{"compound": "orthorhombic Na2HoWO4(PO4)", "space_group": "#73", "method": "r2SCAN", "field gradient Vzz (P) [×10²¹ V/m²]": 1.44, "field gradient's asymmetry (P)": 0.15}
{"compound": "Rb2MnP2S6", "space_group": "P21/c", "method": "HSE06", "computed band gap [eV]": 3.4}